surface formed when 10.2 Cl atoms per nm² are added to clean Si(100) with p(2×2) dimer buckling, recoil ejection of Si from the surface, kick along the outward normal to the Si atom and not to its ligands, which has 1 Si-Si and 3 Si-Cl bonds to the surface or its ligands and lies 1.03 Å below the highest atom, 1.18 nm² cell at 0 K; r2SCAN molecular dynamics (remark: not checked against measurements); estimated outward kinetic energy of the ejected SiCl$_{3}$ after a recoil of 4.316 eV: 0.58 eV; estimated outward kinetic energy of the ejected SiCl$_{3}$ after a recoil of 4.677 eV: 0.78 eV; estimated outward kinetic energy of the ejected SiCl$_{3}$ after a recoil of 5.492 eV: 0.89 eV; estimated outward kinetic energy of the ejected SiCl$_{3}$ after a recoil of 7.572 eV: 0.98 eV; estimated outward kinetic energy of the ejected SiCl$_{3}$ after a recoil of 10.44 eV: 1.33 eV; estimated outward kinetic energy of the ejected SiCl$_{3}$ after a recoil of 12.93 eV: 1.57 eV